Calculated properties

Zn/Zr co-substituted AlN in the layered hexagonal phase, kept flat, with cation-site fractions of 8.33% and 8.33%, respectively, lattice-matched in plane to wurtzite (0001), biaxially strained by -3%, one SQS supercell (Al₄₀Zn₄Zr₄N₄₈)
functional: r2SCAN+rVV10
volume per cation site: 19.61 Å³
c/a axial ratio: 1.566
σin-plane, mean (+ tensile, − compressive): -46.8 GPa

R3m-structured InGaZnO₄ with 4.9×10²⁰ H atoms per cubic centimeter in place of 1% of its O atoms, layered crystal, Ga and Zn never sharing a layer, neutral dopant supercell, site bonded to 1 Ga and 3 Zn, cell not relaxed after doping (undoped r2SCAN lattice), no spin-orbit
functional: r2SCAN meta-GGA
remark: not checked against measurements
Fermi velocity relative to that of the undoped band, corrected for supercell zone folding: 0.93
spectral weight retained by the unfolded band at EF: 96 %
H contribution to the band at the Fermi level: 0.3 %
wavefunction weight of the undoped band on the replaced atom at kF: 0.5 %

nitrided SiO2 on the polar faces of 4H-SiC, Si atom (bonded to 1 H at 1.74 Å and 4 C at 1.90 to 1.98 Å; bonded to the added H; 3.2 Å into the 4H-SiC from the interface at the Si face (0001) of 4H-SiC) at interstitial H (charge -1; 2.5 Å into the 4H-SiC from the interface at the Si face (0001) of 4H-SiC) in a stack
functional: PBEsol ΔSCF on HSE06 geometries
remark: atoms' shifts narrowly missed their lab check; one small model of the interface; the frozen core made Si's shifts 12% too large in test molecules
Si 2p XPS peak shift toward higher binding energy relative to the mean line inside defect-free 4H-SiC: -0.44 eV
initial-state contribution to the Si 2p core-level shift relative to the mean line position inside defect-free 4H-SiC: -0.37 eV
final-state contribution to the Si 2p core-level shift relative to the mean line inside defect-free 4H-SiC: -0.07 eV

amorphous In-Ga-Zn oxide (In:Ga:Zn = 1:4:1), Ga atom (with a share of the trapped electrons; neighbours O at 1.86, 1.87 and 2.00 Å; nearest metal Ga at 2.47 Å; 1.52 Å from the defect) at an O vacancy (charge 0; the missing O was bonded to 3 Ga; nearest metals Ga at 1.5 Å, Ga at 1.7 Å, Ga at 2.5 Å, Ga at 3.3 Å and Ga at 3.5 Å)
functional: r2SCAN meta-GGA
remark: not checked against measurements; a learned potential made the glass; with the core hole its sign may differ
Ga 1s binding energy shift in the initial-state approximation, relative to the Ga mean in the pristine film: 0.03 eV
ΔEB(Ga 1s, initial state) with respect to the same site in the defect-free cell: 0.03 eV

initially bare amorphous HfO₂ surface at an adsorbed HCl coverage of 7.5 nm⁻², 1.20 nm^2 surface supercell
functional: r2SCAN+rVV10
remark: a rebuilt layer, which a real surface needn't reach; one patch of a glass that a learned potential made
⟨q_Bader⟩, added Cl, CN_Hf = 1: -0.65 e
average Cl–Hf bond length of added Cl bonded to 1 Hf: 2.401 angstrom

a Ge vacancy near the interface of GeO2 on Ge(001), 3.5 Å into the Ge from interface 1, at a site bonded to 4 Ge
functional: HSE06 hybrid DFT
remark: one site in one model; this method missed its lab check
A_iso(73Ge) of the atom with the highest spin population, q = +1: -116.8 MHz

scandium-doped Hf₀.₇₅Zr₀.₂₅O₂ in the polar Pca2_1 phase, Sc on 12.5% of cation sites with compensating V_O on 3.12% of O sites, unstressed, one Hf₂₁Zr₇Sc₄O₆₂ SQS, uniform polarization inversion, SA-type oxygen displacement across the cation planes, Pbcm structure on the path
functional: GGA-PBEsol
remark: the same calculation in r2SCAN+rVV10 missed its lab check; real films switch at far lower fields
forward intrinsic coercive field (maximum-slope estimate from the switching path): 19.1 MV/cm
intrinsic coercive field for backward switching, from the steepest slope of the energy path: 21.1 MV/cm

N interstitial near the amorphous Al₂O₃/amorphous InGaZnO₄ interface, 1.1 Å into the amorphous InGaZnO4 from interface 1, bonded to 1 Ga + 2 O at charge +3, bonded to 1 Al + 1 Ga + 1 O + 1 Zn at charge -1
functional: TASK
remark: one site in one model; the glass itself may hold the carrier; the same calculation in HSE06 missed its lab check
E(+1/0) − EV, with EV of amorphous InGaZnO₄: 1.56 eV
E(0/-1) − EV, with EV of amorphous InGaZnO₄: 2.11 eV